| crystal | symmetry | system | theory | calculated Eg [eV] | measured |
|---|---|---|---|---|---|
| FeBi2F8 | C2/m | +1.5% biaxial strain in the (001) plane, other dimensions held | HSE06 hybrid DFT | 3.24 | - |
| CsCl-type PdIn | - | +3.6% biaxial strain in the (110) plane | GAM | 0.00 | unstrained PdIn (B2, Pm-3m): band gap 0 eV (a metal, no gap) |
| Ti2Cu7 | C2/m, no. 12 | - | DFT-LDA | 0.00 | - |
| TaAu3 | Pmmn, no. 59 | - | r2SCAN meta-GGA | 0.00 | - |
| ZnNi3S4 | P-43m, no. 215 | - | HSE06 hybrid DFT | 0.00 | - |
| NaLaAg2Cl6 | R3 | at 6 GPa | HSE06 hybrid DFT | 4.27 | - |
| Rb3K2CuAsP | R-3m, no. 166 | R-3m order with 100% unlike pairs | HSE06 hybrid DFT | 1.43 | - |
| InGeTe3 | R-3, no. 148 | - | r2SCAN+D3(BJ) | 0.87 | - |